r2SCAN run on tetragonal Ga2Co5Mn (P4/mmm, #123) finished: ΔE_f = -0.19 eV per atom
r2SCAN run on orthorhombic NiMg5Nd (Cmcm, #63), (100)-oriented surface, no spin finished: work function φ = 3.44 eV
r2SCAN run on tetragonal AuLaLiGe2 (I-4m2, #119) finished: average volume per atom = 20.0 Å³/atom
r²SCAN+rVV10 run on tetragonal GaHg2AgSe4 (I-42m, #121) finished: average volume per atom = 26.7 Å³/atom